Relaxed structures from a DFT study of a 6-layer stack of WSe2 in AbA BcB CaC AbA BcB AbA stacking; sites lettered from the bottom, anions in capitals

They can include metastable forms, forms that only their symmetry keeps from distorting, and reference structures, such as a clean host or a free molecule. Many lattices were held, and may come from another functional.

A free-standing sheet (12 Se and 6 W atoms), relaxed in r2SCAN+rVV10:
18
Lattice="2.8606 -1.6516 0 2.8606 1.6516 0 0 0 51" pbc="T T F"
Se 0 0 7.318
W 1.907 0 8.984
Se 0 0 10.653
Se 1.907 0 13.929
W 3.814 0 15.596
Se 1.907 0 17.264
Se 3.814 0 20.532
W 0 0 22.199
Se 3.814 0 23.867
Se 0 0 27.134
W 1.907 0 28.801
Se 0 0 30.47
Se 1.907 0 33.737
W 3.814 0 35.404
Se 1.907 0 37.071
Se 0 0 40.347
W 1.907 0 42.015
Se 0 0 43.681

A free-standing sheet (12 Se and 6 W atoms), relaxed in rev-vdW-DF2:
18
Lattice="2.857 -1.6495 0 2.857 1.6495 0 0 0 51" pbc="T T F"
Se 0 0 7.415
W 1.905 0 9.101
Se 0 0 10.79
Se 1.905 0 13.972
W 3.809 0 15.659
Se 1.905 0 17.349
Se 3.809 0 20.532
W 0 0 22.219
Se 3.809 0 23.908
Se 0 0 27.093
W 1.905 0 28.78
Se 0 0 30.469
Se 1.905 0 33.652
W 3.809 0 35.34
Se 1.905 0 37.028
Se 0 0 40.209
W 1.905 0 41.898
Se 0 0 43.584

A free-standing sheet (12 Se and 6 W atoms), relaxed in optB86b-vdW:
18
Lattice="2.855 -1.6483 0 2.855 1.6483 0 0 0 51" pbc="T T F"
Se 0 0 7.374
W 1.903 0 9.061
Se 0 0 10.75
Se 1.903 0 13.947
W 3.807 0 15.635
Se 1.903 0 17.325
Se 3.807 0 20.523
W 0 0 22.211
Se 3.807 0 23.901
Se 0 0 27.1
W 1.903 0 28.788
Se 0 0 30.478
Se 1.903 0 33.676
W 3.807 0 35.364
Se 1.903 0 37.052
Se 0 0 40.249
W 1.903 0 41.939
Se 0 0 43.626

A free-standing sheet (12 Se and 6 W atoms), relaxed in LDA:
18
Lattice="2.8167 -1.6262 0 2.8167 1.6262 0 0 0 51" pbc="T T F"
Se 0 0 7.76
W 1.878 0 9.43
Se 0 0 11.103
Se 1.878 0 14.18
W 3.756 0 15.851
Se 1.878 0 17.525
Se 3.756 0 20.611
W 0 0 22.282
Se 3.756 0 23.956
Se 0 0 27.044
W 1.878 0 28.716
Se 0 0 30.39
Se 1.878 0 33.475
W 3.756 0 35.148
Se 1.878 0 36.82
Se 0 0 39.897
W 1.878 0 41.57
Se 0 0 43.24
